First-principles data

Within HSE, Fr2PtF6 (Fm-3m) is found to have a crystal density of 6.177 g/cm³, a mean NN distance of 2.250 Å, a lattice parameter along the a axis of 9.329 Å and an average Pt-site bond length (6 nearest neighbors) of 1.943 Å. C₄H₇I₂NTe₂ (Cc) was studied in r²SCAN, where its lowest zone-centre optic mode frequency (negative when imaginary) equals 28.49 cm^-1, its relative permittivity ε_r (electronic contribution, averaged over directions) equals 4.497 and its directionally averaged long-wavelength refractive index equals 2.121. Within PET-MAD-S 1.6 (machine-learned potential), SnAl₂GeP₄ (Amm2) (0% unlike-species pairs, Amm2 ordering) is found to have a total-energy difference E − E(ordered Fmm2) of 2.982 meV per atom. Ba₂SrRuO₆ (I4/m) was studied in mBEEF (remark: doubtful: it includes the strain energy of another functional's geometry), where its formation energy from the elements equals -2.4 eV per atom. Hf2InTe4 (P2/m) (+3% uniaxial strain along [010]) was studied in r²SCAN, where its density of states within about 0.2 eV of the Fermi energy equals 0.414 states/eV per atom, its strain energy equals 5.765 meV per atom and its uniaxial stress σ (positive in tension) equals 1.732 GPa. ordered AlAs₀.₂₅Sb₀.₇₅ (I-42m) was studied in r²SCAN, where its formation energy from the elements equals -0.3 eV per atom. Ti₂SiCrC₄ (P3m1) was studied in PBEsol+DMFT, where its calculated electronic band gap equals 0.0 eV. Ca3Au2Zn2Sb4 (P-3m1) (+2.4% biaxial strain in the (0001) plane, other dimensions held) was studied in PET-MAD-S 1.6 (machine-learned potential), where its strain energy equals 13.60 meV per atom and its average in-plane stress (tensile positive) equals 3.383 GPa. Within HSE03, CoPb2 (C2/m) (remark: doubtful: it relaxed to a cell whose proportions differ from the given one's by over 8%) is found to have a magnetic moment per atom of 0.6 μB per atom. Within GGA-PBEsol, Nb₃Cr₅ (Cmmm) is found to have a density of states within about 0.2 eV of the Fermi energy of 0.678 states/eV per atom. Ba₂CdS₃ (P-3m1) was studied in r²SCAN (remark: doubtful), where its directionally averaged hole effective mass (harmonic mean) equals 0.761 m0. MnF₆ (R-3) was studied in HSE12, where its magnetic moment per atom equals 0.1 μB per atom. Pb₄Ga₄GeS₁₂ (P-42₁c) (+3.6% (001) biaxial strain, out-of-plane dimension fixed) was studied in TASK, where its calculated minimum direct energy gap equals 3.750 eV. In the lab, unstrained Pb4Ga4GeS12 (tetragonal, P-421c) shows a band gap of 2.35 eV (approximate). Zn₂Pb₃SnS₆ (P3m1) was studied in r²SCAN (remark: doubtful: it relaxed to a cell whose proportions differ from the given one's by over 8%), where its atomic volume equals 25 Å^3/atom. Within GGA-PBEsol, TaNbRu₄Co₂ (Pmm2) is found to have a formation energy from the elements of -0.2 eV per atom. YScCTe (P6₃mc) (at the lattice parameters of YScCSe) was studied in HSE, where its density of states within about 0.2 eV of the Fermi energy equals 0.097 states/eV per atom.